DFT (PBE) gives PbHgSeTe (P3m1) an average volume per atom of 38.2 Å^3/atom.